Calculated properties

ωB97M-V//PBE0-D3(BJ) predicts that the gas-phase reaction InH2(OH) → InH2 + OH (remark: not checked against measurements) has a bond dissociation enthalpy, ΔH_298 of 387.4 kJ/mol, a free energy change ΔG for the reaction at 298 K, 1 bar of 345 kJ/mol, a free energy change ΔG for the reaction at 500 K, 1 bar of 316 kJ/mol and a free energy change ΔG for the reaction at 700 K, 1 bar of 288 kJ/mol. ωB97M-V//PBE0-D3(BJ) gives the gas-phase reaction ZrCp2(NEtMe)2 → ZrCp2(NEtMe) + NEtMe (remark: not checked against measurements) a bond dissociation enthalpy, ΔH_298 of 289.3 kJ/mol, a free energy change ΔG for the reaction at 298 K, 1 bar of 222 kJ/mol, a free energy change ΔG for the reaction at 500 K, 1 bar of 177 kJ/mol and a free energy change ΔG for the reaction at 700 K, 1 bar of 133 kJ/mol. CCSD(T)//PBE0-D3(BJ) predicts that the gas-phase reaction GeMe → Ge + Me has a bond dissociation enthalpy, ΔH_298 of 245.6 kJ/mol. r2SCAN-D4//PBE0-D3(BJ) gives the gas-phase reaction InMe2(CF3) → InMe(CF3) + Me (remark: not checked against measurements) a bond dissociation enthalpy, ΔH_298 of 239.4 kJ/mol. ωB97M-V//PBE0-D3(BJ) predicts that the gas-phase reaction Ge(NH2)(NMe2)3 → Ge(NMe2)3 + NH2 (remark: not checked against measurements) has a bond dissociation enthalpy, ΔH_298 of 359.7 kJ/mol, a free energy change ΔG for the reaction at 298 K, 1 bar of 310 kJ/mol, a free energy change ΔG for the reaction at 500 K, 1 bar of 275 kJ/mol and a free energy change ΔG for the reaction at 700 K, 1 bar of 241 kJ/mol. CCSD(T)//PBE0-D3(BJ) gives the gas-phase reaction GaMe2(OPh) → GaMe2 + OPh (remark: not checked against measurements) a bond dissociation enthalpy, ΔH_298 of 349.3 kJ/mol. ωB97M-V//PBE0-D3(BJ) predicts that the gas-phase reaction Mo(CO)5(PH3) → Mo(CO)4(PH3) + CO (remark: this method missed its lab check) has a bond dissociation enthalpy, ΔH_298 of 156.1 kJ/mol, a free energy change ΔG for the reaction at 298 K, 1 bar of 115 kJ/mol, a free energy change ΔG for the reaction at 500 K, 1 bar of 86 kJ/mol and a free energy change ΔG for the reaction at 700 K, 1 bar of 56 kJ/mol. PBE0-D3(BJ) predicts that the gas-phase reaction ZnCl(acac) → Zn(acac) + Cl (acac: acetylacetonato) has a bond dissociation enthalpy, ΔH_298 of 443.1 kJ/mol and an entropy change of the reaction at 298 K and 1 bar of 136 J/(mol K). PBE0-D3(BJ) gives the gas-phase reaction Ir(allyl)(chd) → Ir(chd) + allyl (chd: 1,3-cyclohexadiene) (remark: not checked against measurements) a bond dissociation enthalpy, ΔH_298 of 397.0 kJ/mol and an entropy change of the reaction at 298 K and 1 bar of 193 J/(mol K). ωB97M(2)//PBE0-D3(BJ) gives the gas-phase reaction GeH3(SiMe3) → GeH3 + SiMe3 a bond dissociation enthalpy, ΔH_298 of 319.7 kJ/mol. PBE0-D3(BJ) gives the gas-phase reaction AlMe2Br → AlMeBr + Me (remark: not checked against measurements) a bond dissociation enthalpy, ΔH_298 of 330.0 kJ/mol and an entropy change of the reaction at 298 K and 1 bar of 150 J/(mol K). ωB97M-V//PBE0-D3(BJ) gives the gas-phase reaction Ni(CO)3(NCMe) → Ni(CO)2(NCMe) + CO (NCMe: acetonitrile) (remark: this method missed its lab check; unsure, as CCSD(T) disagrees) a bond dissociation enthalpy, ΔH_298 of 88.8 kJ/mol, a free energy change ΔG for the reaction at 298 K, 1 bar of 41 kJ/mol, a free energy change ΔG for the reaction at 500 K, 1 bar of 7 kJ/mol and a free energy change ΔG for the reaction at 700 K, 1 bar of -27 kJ/mol. r2SCAN-D4//PBE0-D3(BJ) gives the gas-phase reaction Sc(nPr)Cl2 → ScCl2 + nPr (remark: not checked against measurements) a bond dissociation enthalpy, ΔH_298 of 270.2 kJ/mol. ωB97M(2)//PBE0-D3(BJ) gives the gas-phase reaction Ni(dmap)2 → Ni(dmap) + dmap (dmap: 1-dimethylamino-2-propoxo) (remark: not checked against measurements; a ground state's spin is unsure) a bond dissociation enthalpy, ΔH_298 of 473.1 kJ/mol. ωB97M(2)//PBE0-D3(BJ) predicts that the gas-phase reaction SbPh3 → SbPh2 + Ph (remark: not checked against measurements) has a bond dissociation enthalpy, ΔH_298 of 300.1 kJ/mol. ωB97M(2)//PBE0-D3(BJ) predicts that the gas-phase reaction SeH2 → SeH + H has a bond dissociation enthalpy, ΔH_298 of 328.3 kJ/mol.